DFT results

tetragonal Pd6SbTa (P4/mmm) / PBEsol / a-axis lattice constant: 3.942 Å / lattice parameter c: 7.963 Å / crystallographic density D_x: 12.63 g/cm³ / average distance from each atom to its closest neighbor: 2.740 Å
monoclinic AgCo8NiPt2 (P2/m), cell parameters taken from Pt2NiAgCu8 / PBEsol / average distance from each atom to its closest neighbor: 2.475 Å / average nearest-neighbor distance at the 12-coordinate Co site: 2.590 Å
Pu2C3-type yttrium sesquicarbide, ε_[001] = +0.8%, uniaxial / r²SCAN / electronic density of states near the Fermi level (within about 0.4 eV): 0.337 states/eV per atom / strain energy E_s: 0.600 meV/atom / stress along the uniaxial loading direction (positive for tension): 1.795 GPa
Sc3AlN4 (P2/m), +0.75% biaxial strain in the (100) plane / r²SCAN / a-axis lattice constant: 5.399 Å / b lattice parameter: 3.140 Å / lattice parameter c: 10.41 Å / crystallographic density D_x: 4.165 g/cm³ / average distance from each atom to its closest neighbor: 2.166 Å / smallest first-neighbour distance of nitrogen: 2.109 Å
monoclinic GePoTe (P21/m) / LDA+SOC (remark: doubtful) / electronic density of states near the Fermi level (within about 0.2 eV): 0.379 states/eV per atom
La5Nb2O12 (C2/m), +0.75% uniaxial strain along [100] / r²SCAN / maximum distance from La to its first-shell neighbors: 2.565 Å / average lateral strain: -0.238 %
tetragonal Cu2InY2 (P4/mbm), uniaxial [110] strain of +2.4%, laterally clamped / PBEsol / electronic density of states near the Fermi level (within about 0.2 eV): 0.778 states/eV per atom / strain energy E_s: 4.240 meV/atom / stress along the uniaxial loading direction (positive for tension): 2.749 GPa
PdAuCu3 (C2/c) / EAM (force field) / G_H: 28.97 GPa / polycrystalline Young's modulus (Hill): 80.73 GPa / Poisson's ratio (Voigt–Reuss–Hill average): 0.393 / longitudinal sound velocity v_l (polycrystalline): 3.693 km s⁻¹ / polycrystalline transverse sound velocity: 1.548 km s⁻¹ / θ_D^el: 218.5 K
orthorhombic AlMg2N4Sb (Pmn21), ε_[001] = -1.5%, uniaxial / HSE06 / calculated minimum direct band gap: 3.122 eV / directional harmonic mean hole mass ⟨1/m_h*⟩⁻¹: 0.654 m_e / strain energy E_s: 1.914 meV/atom / stress along the uniaxial loading direction (positive for tension): -3.123 GPa
ScTaN2O (P4mm), at 10 GPa / HSE06 / calculated minimum direct band gap: 2.312 eV / single-crystal elastic constant C11: 311.1 GPa / single-crystal elastic constant C12: 112.6 GPa / single-crystal elastic constant C13: 129.6 GPa / single-crystal elastic constant C33: 124.5 GPa / single-crystal elastic constant C44: -45.25 GPa
triclinic AsIn3Se4Zn (P1), P1 ordered phase, 44% dissimilar pairs / PET-OMAD-S (machine-learned potential) / E − E(P1 order, 50% unlike pairs): 5.430 meV/atom
HfZrSbP (P-6m2) / HSE06 / atomic volume: 20.7 Å³/atom
NbV2P (Cmcm) / r²SCAN / electronic density of states near the Fermi level (within about 0.2 eV): 0.548 states/eV per atom
KAuCdS2 (P2/c) / r²SCAN / conduction-band effective mass: 0.43 m_e
Fe3GaAl2 (P4/mmm) / PBEsol / lowest optical phonon frequency at Γ (imaginary shown as negative): 159.2 cm⁻¹
monoclinic Pt3S8V (C2/m) / r2SCAN+rVV10 / net magnetization: 0.10 Bohr magnetons per atom